Simulation summary

We ran transition-state theory with Eckart tunneling on r2SCAN-D4//ωB97X-D3(BJ) on the gas-phase reaction Hf(CH3O)(MeCp)2(CH3) + cyclo[NHSiH2NHSiH2] → Hf(cyclo[NSiH2NHSiH2])(CH3O)(MeCp)(CH3) + MeCpH (second reactant: a molecular model of a silazane ring of two Si; surface modeled: silicon nitride; MeCpH: 1-methylcyclopentadiene) (remark: not checked against measurements; a structure keeps a stray imaginary mode) and found that its log10 of the rate constant in cm³ molecule⁻¹ s⁻¹ (100 °C, high-pressure limit) is -28.2, its log10 of the rate constant in cm³ molecule⁻¹ s⁻¹ (200 °C, high-pressure limit) is -25.7, its log10 of the rate constant in cm³ molecule⁻¹ s⁻¹ (300 °C, high-pressure limit) is -23.9 and its log10 of the rate constant in cm³ molecule⁻¹ s⁻¹ (400 °C, high-pressure limit) is -22.7.